We ran ωB97M-V//PBE0-D3(BJ) on gaseous MoCl(NH2)4 and found that its spin multiplicity of the lowest-energy spin state is 2.